DFT results

DFT-PBEsol predicts that the (100) face of Cu$_2$GaInSe$_2$Te$_2$ (space group No. 5) (t$_{film}$ = 5.9 Å) has a calculated E$_g$ of 0.8 eV.
r²SCAN+D3(BJ)-ATM+SOC gives the (101) face of Nb$_2$Pt (space group No. 140) (t$_{film}$ = 10.0 Å) a calculated E$_g$ of 0.0 eV. When bulk Nb2Pt (P42/mnm) is measured, the band gap is 0 eV (a metal, no gap).
mBEEF gives the (101) face of Ga$_4$LaTi$_2$ (space group No. 139) (t$_{film}$ = 12.7 Å) a calculated E$_g$ of 0.0 eV.
HSEsol predicts that BaNiGe2 (space group P21/m) has a calculated E$_g$ of 0.0 eV.